Calculated properties

When Ge on N's site in wurtzite GaN (space group P63mc) (charge +2, spin 3/2, about C3v symmetry, nucleus: Ga with 3 N at 1.90 Å and 1 Ge at 2.41 Å, 2.41 Å from the atom with the most spin) is calculated with DD-PBE0 on HSE06 geometries, the e²qQ/h for ⁶⁹Ga is 57.1 MHz and the Voronoi atomic spin population ρ is 0.110 electrons.